First-principles data

Compound	Space group	Case	Functional	Calculated energy band gap [eV]
GaCu₂Ca₂ (010)	C2/c, no. 15	11.1 Å thick	HSEsol	0.00
In₂Ga₆As₇Sb	Cm, no. 8	-	evGW0@r2SCAN	0.87